First-principles data

formula  symmetry  case  functional  result
tetragonal Cu2HgSnTe4  I-42m  zinc atom occupying a copper lattice site, 1 of 8 replaced  HSE06 hybrid DFT  calculated max. energy gap near E_F 0.325 eV; calculated HOMO-LUMO energy gap ΔE_HL 0.000 eV
triclinic MgMo3S4  P-1  scandium atom occupying a magnesium lattice site, 1 of 4 replaced  HSE06 hybrid DFT  calculated max. energy gap near E_F 1.080 eV; calculated HOMO-LUMO energy gap ΔE_HL 0.452 eV; total spin moment m_s of the cell 1 Bohr magnetons; largest local magnetic moment (spin contribution) 0.375 Bohr magnetons
orthorhombic Cl4H2O2Rb2Se  Cmc2_1  sulfur atom occupying an oxygen lattice site (3-fold site), 1 of 8 replaced  HSE06 hybrid DFT  calculated max. energy gap near E_F 3.393 eV; calculated HOMO-LUMO energy gap ΔE_HL 3.393 eV
K3ReC4N4O2  P-1  neutral N-on-C antisite (site 1 of 2), 28-atom cell  r2SCAN+rVV10  calculated max. energy gap near E_F 1.933 eV; calculated HOMO-LUMO energy gap ΔE_HL 0.792 eV